Calculated properties

At the SevenNet-l3i5 (machine-learned potential) level, Sc2AlNbO7 (space group C2/m) (C2/m-ordered, unlike-pair fraction 100%) shows a volume per atom of 14 Å3/atom. At the rVV10 level, NbSnPtTe6 (space group R3) shows a volume per atom of 31 Å3/atom.